{"compound": "W2C (ditungsten carbide)", "space_group": "#162", "system": "zinc diffusion via vacancies, replacing tungsten, with a tungsten-site vacancy as its partner", "method": "r2SCAN meta-GGA", "remark": "this method missed its lab check", "Ea for diffusion at constant cv [eV]": 2.72}
{"compound": "an O vacancy near the interface of amorphous HfO2 on amorphous In2O3", "system": "3.7 Å into the amorphous In2O3 from interface 1, at a site bonded to 3 In", "method": "TASK", "remark": "one site in one model; the glass itself may hold the carrier; a lower structure may be missing; the same calculation in HSE06 missed its lab check", "+2/0 CTL referenced to the VBM of amorphous In2O3 [eV]": 1.33}
{"compound": "Al2SbAs", "space_group": "P-4m2", "system": "interstitial Ag, an ordered alloy", "method": "DD-RSH-CAM", "shortest Ag–Al separation, defect charge +1 [angstrom]": 2.72}
{"compound": "amorphous In-Ga-Zn oxide (In:Ga:Zn = 3:1:1)", "system": "In atom (bonded to 6 O at 2.09 to 2.34 Å), defect-free, quenched sample 6", "method": "r²SCAN with semicore states", "remark": "such values missed their lab check, which had only other elements; a learned potential made the glass; the sign means little, as η is near 1", "¹¹⁵In quadrupole coupling C_Q (eQV_zz/h) [MHz]": 173}
{"compound": "outward N diffusion at the (0001) surface of ferromagnetic Co", "system": "subsurface (up to 2.15 Å deep) → surface, most stable site of each, for the weakest-bound N at 10.5 atoms/nm² (5/cell), others still adsorbed", "method": "r²SCAN+rVV10 + harmonic transition-state theory on rescaled rev-vdW-DF2 geometries and vibrations", "remark": "not checked against measurements; metastable, as a structure with another adatom moved lies lower; a lower route may have been missed", "log10 k (k in s⁻¹) at 200 °C": -0.9, "log10 k (k in s⁻¹) at 300 °C": 1.5, "log10 k (k in s⁻¹) at 400 °C": 3.2}
{"compound": "amorphous indium gallium zinc oxide with an atomic ratio of In:Ga:Zn = 1:4:1", "system": "Ga atom (bonded to 4 O; 2.77 Å from the defect) at an O vacancy with one H 2.0 Å away (charge -1; as H on metal; the missing O was bonded to 1 In and 2 Ga; the metals nearest to the vacant site are Ga at 1.5 Å, In at 1.6 Å, Ga at 2.3 Å, Ga at 3.3 Å and Zn at 3.6 Å)", "method": "LAK on r²SCAN geometries", "remark": "such values missed their lab check; a learned potential made the glass; metals trap two of the electrons, and in HSE06 such forms are almost never as stable as charge +1", "⁷¹Ga C_Q [MHz]": 16.1}
{"compound": "amorphous indium gallium zinc oxide with an atomic ratio of In:Ga:Zn = 2:1:2", "system": "Ga atom (bonded to 4 O; 2.98 Å from the defect) at two interstitial H from a split H2 (charge 0; as one H on metal and a hydroxyl; the metals nearest to either H are In at 1.9 Å, Zn at 2.4 Å, Zn at 2.4 Å, Zn at 2.5 Å and Zn at 2.5 Å)", "method": "r2SCAN meta-GGA", "remark": "such values missed their lab check; a learned potential made the glass", "⁷¹Ga C_Q [MHz]": 20.8, "quadrupolar asymmetry": 0.50}
{"compound": "Ta-substituted R3m InGaZnO4 (Zn-site fraction 6.25%, dopant density 7.7×10²⁰ cm⁻³)", "system": "host crystal with unmixed Ga and Zn layers at its undoped r2SCAN lattice constants, regularly spaced neutral dopants on sites with mirror symmetry only, without spin-orbit effects", "method": "LAK on r²SCAN geometries", "remark": "not checked against measurements", "mean energy Ed − Ev of the Ta-derived d level within the conduction band [eV]": 4.24, "minimum energy E_min of the Ta d-derived band in the CB (vs. VBM) [eV]": 4.16, "upper edge of the Ta d level in the conduction band relative to the VBM [eV]": 4.36, "occupancy of the Ta d level in the conduction band [%]": 0.0, "fraction of the conduction-band Ta d level localized on Ta [%]": 57}
{"compound": "AuAl2 (purple plague)", "space_group": "#225", "system": "freestanding [100]-oriented nanowire, 0.83 nm in diameter,, 18-atom Al12Au6 repeat unit, axial transport at 300 K", "method": "PBEsol on rescaled r²SCAN geometries", "remark": "not checked against measurements", "ballistic electrical conductance for a chemical potential shift of -0.2 eV [G₀]": 3.72, "ballistic electrical conductance for a chemical potential shift of -0.1 eV [G₀]": 3.83, "ballistic electrical conductance for a chemical potential shift of +0.1 eV [G₀]": 5.08, "ballistic electrical conductance for a chemical potential shift of +0.2 eV [G₀]": 6.47}
{"compound": "reaction Ru(EtCp)(dmpd)(g) + 9 CH3OH(g) → Ru(s) + 9 CO(g) + 14 CH4(g)", "system": "dmpd: 2,4-dimethylpentadienyl", "method": "ωB97M(2) with measured sublimation enthalpies", "remark": "the same calculation in ωB97M-V missed its lab check", "ΔH(298 K) of reaction [eV]": -3.50}
{"compound": "single interstitial Mg atom in a-Si4O5N2", "system": "mean over the most stable site of each cell", "method": "r²SCAN+rVV10 on r²SCAN geometries", "remark": "not checked against measurements; a learned potential made the glass", "(2+/0) defect level above the top of the valence band [eV]": 1.80}
{"compound": "wet-etch step in which aqueous NH2OH, reacting through its O, breaks the W-O bond of WO2(OH)-OWO2OH (cluster model for WO3)", "system": "extra explicit waters: 3, etchant: 1 M, path: new group binds to the metal first", "method": "LC-ωPBE-D3(BJ)/SMD//B3LYP-D4", "remark": "this method missed its lab check; includes the metal's uptake of water; the metal may hold too few waters; forms with a further bridge, which can be much lower, were left out", "Gibbs free energy of association of the separated reactants into the reactant complex at 25 °C [kJ mol⁻¹]": -59.3, "G(TS1) − G(separated reactants) for W–O bond formation with H transfer at 25 °C [kJ mol⁻¹]": -44.7, "relative Gibbs energy ΔG of the intermediate (bond uncleaved, incoming non-water group bound to the metal, 25 °C, separated reactants as zero) [kJ mol⁻¹]": -75.1, "Gibbs energy at 25 °C of the second transition state, where the tungsten–oxygen bond breaks, referenced to infinitely separated reactants [kJ mol⁻¹]": -33.0, "ΔG(separated reactants → product complex) at 25 °C [kJ mol⁻¹]": -38.1}
{"compound": "layer of SiO2 on top of Si3N4", "system": "Si atom (bonded to 3 N at 1.75 to 1.79 Å and 1 Si at 2.42 Å; 1.5 Å from the defect's centre; 0.5 Å into the amorphous Si3N4 from the interface) at an O vacancy (charge -1; spin moment 1 μB; 0.3 Å into the amorphous Si3N4 from the interface) in a stack", "method": "PBEsol ΔSCF on HSE06 geometries", "remark": "atoms' shifts narrowly missed their lab check; one small model of the interface; the carrier is trapped on other atoms nearby; the frozen core made Si's shifts 12% too large in test molecules", "Si 2p ΔBE (initial-state part, ref. mean BE inside a-Si3N4 without the defect) [eV]": -0.33, "Si 2p final-state shift, referenced to the mean peak position in the interior of the pristine amorphous Si3N4 [eV]": -0.18}
{"compound": "GaN", "space_group": "P63mc", "system": "Se on N's site at the threading edge (a-type) dislocation, Burgers vector 1/3⟨11-20⟩, line along [0001], glide plane (1-100), core structure: 8 ring, one defect per 10.4 Å of line", "method": "HSE06 on r²SCAN geometries", "remark": "the same calculation in r2SCAN missed its lab check in Si; the clean core has a lower form, which was corrected for; the core shifts or is rebuilt, so it depends on the defects' spacing", "dislocation binding energy of the defect with charge +1, positive if attractive [eV]": 2.85}
{"compound": "amorphous indium gallium zinc oxide (In:Ga:Zn = 3:2:1 in atomic ratio) with interstitial oxygen", "system": "site whose relaxed q = 0 state is a peroxy group, bonds in Å: first O to Ga 1.88 and In 2.26, second O to In 2.10 and 2.24", "method": "DD-PBE0", "remark": "a learned potential made the glass; not checked against measurements, and a related check on crystals missed; a single hole may be bound too weakly; one site in one model", "effective electron correlation energy (U) [eV]": -1.44}
{"compound": "Cu (copper)", "space_group": "#225", "system": "antimony as a solute on the (111) face, (332) vicinal, no reconstruction, step B (close-packed, triangular microfacet), 11.7 Å terraces, Sb_ad on the terrace (fcc hollow), 1 Sb/7.6 Å of step", "method": "DFT (PBEsol)", "height h above the ideal (unrelaxed) terrace [angstrom]": 1.93, "shortest Sb-Cu interatomic distance [angstrom]": 2.50}
{"compound": "NH3-promoted Si–N hydrolysis of the silicon nitride model cluster Si(OH)2F-NHSiH3 in water", "system": "with 3 extra explicit water molecules and 1 M etchant, via an associative route", "method": "ωB97M-V/C-PCM//B3LYP-D4", "remark": "this method missed its lab check; the change with temperature is unreliable; ωB97M-V's Si-N barriers are far below those from measured etch rates", "log₁₀(k_TST/s⁻¹) per bond (80 °C, [etchant] = 1 M)": 5.6}
{"compound": "O vacancy near the interface of SiO2 on Si0.75Ge0.25(001) strained to Si", "system": "0.9 Å into the Si0.75Ge0.25 from interface 1, total charge 0, reaction: Si-Si + H2O → Si-OH + H-Si", "method": "HSE06 + transition-state theory with a kT/h prefactor", "remark": "one path at one site in one model; the bonds that change differ from those named; not checked against measurements", "common logarithm of the zero-point-corrected back-reaction rate in s⁻¹ at 125 °C": -5.6, "common logarithm of the zero-point-corrected back-reaction rate in s⁻¹ at 400 °C": 2.2}
{"compound": "gas-phase ligand exchange Ir(EtCp)(CO)2 + AlCl3 → IrCl(CO)2 + Al(EtCp)Cl2", "method": "PW6B95-D3(BJ)//ωB97X-D3(BJ)", "remark": "not checked against measurements", "298 K enthalpy of the transition structure for elementary step 1 of 2 on the singlet PES relative to infinitely separated reactants [kJ mol⁻¹]": 27.0}
{"compound": "CH3 adsorbed on Ir(111) precovered with 2.5 Me-amd per nm²", "system": "1.61 nm² cell, Me-amd: N,N'-dimethylacetamidinate", "method": "r²SCAN+rVV10//rev-vdW-DF2", "remark": "the same calculation in rev-vdW-DF2 missed its lab check on clean surfaces; the clean surface's cell may differ in width", "change in adsorption energy relative to the clean surface (positive = weaker binding) [eV]": 0.05}
{"compound": "TaB2 (tantalum diboride)", "space_group": "#191", "system": "indium dopant on a boron site (In_B)", "method": "PBEsol on r²SCAN geometries", "remark": "not checked against measurements", "In impurity formation energy, referenced to bulk In and bulk B [eV]": 8.12}
{"compound": "cubic calcium fluoride", "system": "interstitial germanium diffusion, path: the lowest for long-range travel, charge +2", "method": "r2SCAN meta-GGA", "remark": "depends on the cell's size; not checked against measurements", "migration barrier [eV]": 2.12, "activation volume for migration (positive when the barrier increases with pressure) [Å3]": 17.0, "dE_m/dε for in-plane biaxial strain, (001) plane (ε > 0 in tension, min. over orientations) [meV/%]": -171, "dE_m/dε for in-plane biaxial strain, (001) plane (ε > 0 in tension, max. over orientations) [meV/%]": -96, "minimum strain derivative of the migration barrier over orientations, uniaxial stress along [110] (tensile strain positive) [meV/%]": -108, "(∂Em/∂ε)_max over orientations, uniaxial stress along [110], tension positive [meV/%]": 57}
{"compound": "As dangling-bond defect (two Ga back bonds) in the near-interface region of the Al2O3/GaAs(001) stack with As-terminated GaAs", "system": "0.7 Å into the GaAs from interface 1, the upper As-terminated (001) face of GaAs against Al2O3, total charge 0, reaction: As-H + H′2 → As-H′ + HH′", "method": "HISS", "remark": "one path at one site in one model; an end point may not be fully relaxed; more than one step, with one saddle converged; the path dips below its start; not checked against measurements", "forward reaction barrier [eV]": 1.38}
{"compound": "Al7BN8", "space_group": "Cm", "system": "Nb on Al's site, an ordered alloy, on the 4b site with 4 N neighbours at a mean 1.90 Å", "method": "r²SCAN with HSE06 band edges", "remark": "the carriers may be the host's own; a charge may not be stable", "lowest stable net charge [e]": -2}
{"compound": "polar orthorhombic (Pca21) Hf0.5Zr0.5O2 with Er on 6.25% of the cation sites and compensating vacancies on 1.56% of the O sites", "system": "(111) film at -2% biaxial strain, one quasi-random Hf15Zr15Er2O63 cell, lowest unconstrained path found for polarization reversal in 32 formula units", "method": "DFT-LDA", "remark": "not checked against measurements", "barrier height for polarization switching [meV per formula unit]": 32.9}
{"compound": "an O vacancy with added F near the interface of amorphous Al2O3 on β-Ga2O3(-201)", "system": "3.3 Å into the β-Ga2O3 from interface 1", "method": "HISS", "remark": "one site in one model; not checked against measurements", "detachment energy of fluorine as a free atom, with the charge state staying at +1 [eV]": 6.52, "binding energy (positive if bound) relative to a free F atom (Fermi level at the VBM of β-Ga2O3) [eV]": 2.61, "binding energy (positive if bound) relative to a free F atom (Fermi level at mid-gap of β-Ga2O3) [eV]": 5.28, "binding energy (positive if bound) relative to a free F atom (Fermi level at the CBM of β-Ga2O3) [eV]": 4.77}
{"compound": "an O vacancy with 2 La in place of 2 Hf beside it near the interface of orthorhombic HfO2(100) on amorphous SiO2", "system": "0.3 Å into the orthorhombic HfO2 from interface 1", "method": "HISS", "remark": "one site in one model; shallow levels aren't counted", "lowest-formation-energy charge state at the VBM of orthorhombic HfO2 [e]": 2, "q_stable at EF = E_CBM of orthorhombic HfO2 [e]": -2}
{"compound": "TaN(100) (cubic, clean, distorted)", "system": "F atom (bonded to W, and to Ta of the surface; F-W 2.02 Å, F-surface Ta 2.33 Å) of intact adsorbed WF6, adsorption density 0.65 nm⁻²", "method": "r²SCAN+rVV10", "remark": "the thin slab distorts; the surface is metastable, as it has a lower form; a lower magnetic state wasn't used; a bond of the surface opens", "z coordinate relative to the highest non-hydrogen atom of the slab without adsorbate [angstrom]": 2.0}
{"compound": "single interstitial Ti atom in a-Si2N2O", "system": "mean over the most stable site of each cell", "method": "HSE06 on r²SCAN geometries", "remark": "not checked against measurements; a learned potential made the glass; the guest binds to a flaw of the glass in some cells", "(3+/2+) defect level above the top of the valence band [eV]": 0.23, "(2+/1+) defect level above the top of the valence band [eV]": 1.35, "(1+/0) defect level above the top of the valence band [eV]": 2.91}
{"compound": "the reaction MoF6* → MoF5* + F* on Mo(321) precovered with 5.4 Si per nm²", "system": "1.11 nm² cell", "method": "harmonic transition-state theory on rev-vdW-DF2", "remark": "this method missed its lab check on clean surfaces' barriers; may be too fast, as any rise to the separated fragments isn't counted; further bonds break past the saddle", "200 °C forward rate constant, log10(k/s⁻¹)": 8.9, "300 °C forward rate constant, log10(k/s⁻¹)": 9.6, "400 °C forward rate constant, log10(k/s⁻¹)": 10.0, "log10 of the fraction of gas-phase collisions with the surface that lead to reaction at 300 °C": 0.0}
{"compound": "amorphous Ga-Zn oxide (Ga:Zn = 1:2)", "system": "O atom (bonded to 2 Ga and 1 Zn at 1.86 to 2.10 Å), defect-free, quenched sample 6", "method": "r²SCAN with semicore states", "remark": "such values missed their lab check; a learned potential made the glass", "¹⁷O NMR quadrupolar coupling parameter C_Q [MHz]": 6.24}
{"compound": "AlN (aluminum nitride)", "space_group": "#186", "system": "Be_Al at an (a+c)-type threading mixed dislocation, b = 1/3⟨11-23⟩, line direction [0001], slip plane (1-100), lowest-energy core found, one defect every 10.0 Å along the line", "method": "r2SCAN meta-GGA", "distance between Be and its closest neighboring atom at the core, charge -1 [angstrom]": 1.58, "Löwdin charge on Be at the dislocation core in charge state -1 [e]": 1.59, "separation between the most favourable binding site and the centre of the dislocation core in charge state -1 [angstrom]": 4.7, "excess Voronoi volume, in the undecorated dislocation core, of the lowest-energy site for defect charge -1 [%]": 6.3}